Al4PBi2Sb in P3m1, V_Sb^0, 32-atom cell, chemical potentials of the pure elements by PBE+D3(BJ) (remark: doubtful: it includes the strain energy of another functional's geometry) -> defect formation energy 2.8 eV
In4PAs2Sb in Cmmm, neutral P interstitial, 32-atom cell, from the pure elements by PET-OMat-S (machine-learned potential) -> defect formation energy 0.6 eV
MgZnO2 in P3m1, V_Zn^0, 36-atom cell, chemical potentials of the pure elements by GGA-PBE -> defect formation energy 5.6 eV
Mg3Zn5O8 in Pm, Mg_Zn^0 (site 2 of 5), 32-atom cell, chemical potentials of the pure elements by PBE+D3(BJ) (remark: doubtful: it includes the strain energy of another functional's geometry) -> defect formation energy -2.2 eV